First-principles data

The (110) face of ZrAuZn₂ (Fm3̄m, #225) (4.5 Å thick film) was studied in r²SCAN+SOC, where its γ_surf equals 1.15 J m-2. The (100) face of BaAlSiF (P4/nmm, #129) (16.8 Å thick film) was studied in r²SCAN+D4+SOC, where its γ_surf equals 0.82 J m-2. The (100) face of Zr₂AgAl (I4/mmm, #139) (6.4 Å thick film) was studied in r²SCAN, where its γ_surf equals 1.61 J m-2. The (100) face of Rh₃Cu (I4/mmm, #139) (7.5 Å thick film) was studied in HSE03 (remark: doubtful: it includes the strain energy of another functional's geometry), where its γ_surf equals 2.23 J m-2. The (100) face of NaOsO₃ (Pnma, #62) (10.7 Å thick film) was studied in vdW-DF (remark: doubtful: it includes the strain energy of another functional's geometry), where its γ_surf equals 1.09 J m-2. Within HISS, the (001) surface of Mg5ZnGa6 (Immm) (6.3 Å film) (remark: doubtful: it includes the strain energy of another functional's geometry) is found to have a γ_surf of 0.73 J m-2. Within HSE06, the (110) surface of Sc4Ni5Zn (P4/mmm) (8.8 Å film) (remark: doubtful: it includes the strain energy of another functional's geometry) is found to have a γ_surf of 1.29 J m-2. Within HSE06, the (100) surface of CaMg5Cu2 (Immm) (10.2 Å film) (remark: doubtful: it includes the strain energy of another functional's geometry) is found to have a γ_surf of 0.80 J m-2. Within r²SCAN, the (112̄0) face of HgGa₄As₄S (R3m, #160) (8.0 Å thick film) is found to have a γ_surf of 0.58 J m-2. Within SevenNet-0 (machine-learned potential), the (110) face of Mg₂SeTe (P4/mmm, #123) (14.3 Å thick film) is found to have a γ_surf of 0.14 J m-2. Within HSE06, the (100) face of Ra₂TeF₂ (I4/mmm, #139) (8.9 Å thick film) is found to have a γ_surf of 0.64 J m-2. The (110) face of MnAgAl₂ (P4/mmm, #123) (7.9 Å thick film) was studied in HSE06 (remark: doubtful: it includes the strain energy of another functional's geometry), where its γ_surf equals 1.19 J m-2. The (001) face of ReTe₂ (Pa3̄, #205) (13.1 Å thick film) was studied in vdW-DF2 (remark: doubtful: it includes the strain energy of another functional's geometry), where its γ_surf equals 0.64 J m-2. Within r²SCAN, the (10-10) surface of Y3CuAl5 (P-62m) (6.0 Å film) is found to have a γ_surf of 1.44 J m-2. The (110) face of Ti₂NbPd (P4/mmm, #123) (9.0 Å thick film) was studied in PBEsol, where its γ_surf equals 2.18 J m-2. The (110) face of WRu₃CoSi₅ (P4mm, #99) (4.1 Å thick film) was studied in r²SCAN+rVV10, where its γ_surf equals 1.82 J m-2. The (110) face of TiTaWAl (P4mm, #99) (9.2 Å thick film) was studied in MS-PBEl (remark: doubtful: it includes the strain energy of another functional's geometry), where its γ_surf equals 2.38 J m-2. The (100) face of ScRhCoSi₂ (I4̄m2, #119) (7.7 Å thick film) was studied in PET-OMat-S (machine-learned potential), where its γ_surf equals 2.01 J m-2. Within MACE-MPA-0 (machine-learned potential), the (010) face of CaO₂ (C2/c, #15) (5.3 Å thick film) is found to have a γ_surf of 1.56 J m-2. Within r²SCAN, the (110) face of HgPb₂Br₄ (C2/m, #12) (8.4 Å thick film) is found to have a γ_surf of 0.14 J m-2. Within HISS, the (110) face of Hg₂As₃Br (C2/c, #15) (12.1 Å thick film) (remark: doubtful: it includes the strain energy of another functional's geometry) is found to have a γ_surf of 0.24 J m-2. The (001) face of WAl (Fd3̄m, #227) (10.9 Å thick film) was studied in r²SCAN+rVV10 (remark: doubtful: it includes the strain energy of another functional's geometry), where its γ_surf equals 3.02 J m-2. The (100) face of CaRh₂Ge₂ (P4/nmm, #129) (4.2 Å thick film) was studied in SOGGA (remark: doubtful: it includes the strain energy of another functional's geometry), where its γ_surf equals 1.38 J m-2. The (010) face of Sc₂ZrNiAu₂Al₃ (Amm2, #38) (18.7 Å thick film) was studied in HSE06 (remark: doubtful: it includes the strain energy of another functional's geometry), where its γ_surf equals 1.75 J m-2. Within HSE12s, the (010) surface of Al2O3 (P21/c) (6.0 Å film) (remark: doubtful: it includes the strain energy of another functional's geometry) is found to have a γ_surf of 1.09 J m-2. In experiments on Al2O3 (phase not stated), the mean surface energy is 0.9 J/m². Within HSE06, the (010) face of TiTaO₄ (P2/c, #13) (16.9 Å thick film) (remark: doubtful: it includes the strain energy of another functional's geometry) is found to have a γ_surf of 1.27 J m-2. Within MS2, the (110) face of TiRhAs (F4̄3m, #216) (4.1 Å thick film) (remark: doubtful: it includes the strain energy of another functional's geometry) is found to have a γ_surf of 1.86 J m-2. Within PBEsol, the (001) face of LaIn₃Bi₂ (C2/c, #15) (4.6 Å thick film) is found to have a γ_surf of 0.55 J m-2. Within r²SCAN+rVV10, the (110) face of MgVRu₂ (P4/mmm, #123) (6.3 Å thick film) (remark: doubtful: it includes the strain energy of another functional's geometry) is found to have a γ_surf of 2.68 J m-2. Within PET-MAD-S 1.6 (machine-learned potential), the (100) face of Ge₉C (Imm2, #44) (3.8 Å thick film) is found to have a γ_surf of 0.88 J m-2. Within SevenNet-l3i5 (machine-learned potential), the (010) surface of RbK2SnSb3 (Cm) (4.3 Å film) is found to have a γ_surf of 0.22 J m-2. The (100) surface of AgCu3 (P4/nmm) (8.2 Å film) was studied in EAM (force field), where its γ_surf equals 1.27 J m-2.